Calculated properties

the elementary step Ru(cyclo[C(CHCH3)CHCHCHCHCH])(CH2CHCHCH2)(ads) → Ru(CH2CHCHCH2)(ads) + cyclo[C(CHCH3)CHCHCHCHCH](ads) on the Ru(0001) surface was studied in harmonic transition-state theory on optB88-vdW//rev-vdW-DF2 (remark: the same calculation in rev-vdW-DF2 missed its lab check on barriers; the saddle has no imaginary mode on a rigid slab; the barrier may be too low, as DFT didn't follow the whole path), where its log10(kf/s⁻¹) at 200 °C equals 8.5, its log10(kf/s⁻¹) at 300 °C equals 9.3, its log10(kf/s⁻¹) at 400 °C equals 9.9 and its log10 of the reverse rate constant in s⁻¹ at 300 °C, per site at unit coverages equals 6.2.

Within harmonic transition-state theory on rev-vdW-DF2, HF* dissociation to F* and H* on the Mo(321) surface (remark: this method missed its lab check on barriers) is found to have a log10(kf/s⁻¹) at 200 °C of 12.9, a log10(kf/s⁻¹) at 300 °C of 12.9, a log10(kf/s⁻¹) at 400 °C of 12.9, a log10 of the reverse rate constant in s⁻¹ at 300 °C, per site at unit coverages of -5.3 and a common logarithm of the reaction probability per molecule striking the surface from the gas at 300 °C of 0.0.

the reaction CH2OH* → CHOH* + H* on Rh(111) was studied in harmonic transition-state theory on rev-vdW-DF2 (remark: this method missed its lab check on barriers), where its log10(kf/s⁻¹) at 200 °C equals 10.1, its log10(kf/s⁻¹) at 300 °C equals 10.6, its log10(kf/s⁻¹) at 400 °C equals 10.9 and its log10 of the reverse rate constant in s⁻¹ at 300 °C, per site at unit coverages equals 7.1.